Simulation summary

## HgBeSe2 (P-4m2)
r2SCAN meta-GGA results
remark: signs depend on the cell's orientation
piezoelectric modulus e15: -0.39 C/m2
piezoelectric modulus e31: -0.06 C/m2

## Ca2Nb2O7 (P21)
r2SCAN meta-GGA results
remark: signs depend on the cell's orientation
piezoelectric modulus e14: -0.04 C/m2
piezoelectric modulus e16: 0.46 C/m2
piezoelectric modulus e21: -0.23 C/m2
piezoelectric modulus e22: 1.49 C/m2
piezoelectric modulus e23: 0.05 C/m2
piezoelectric modulus e25: 0.01 C/m2

## CaMg2AsP (P3m1)
r2SCAN meta-GGA results
remark: signs depend on the cell's orientation
piezoelectric modulus e15: -0.04 C/m2
piezoelectric modulus e22: 0.04 C/m2
piezoelectric modulus e31: -0.01 C/m2
piezoelectric modulus e33: -0.03 C/m2

## MgZn2O3 (Cc)
r2SCAN meta-GGA results
remark: signs depend on the cell's orientation
piezoelectric modulus e31: 0.47 C/m2
piezoelectric modulus e32: 0.47 C/m2
piezoelectric modulus e33: -0.91 C/m2
piezoelectric modulus e35: 0.01 C/m2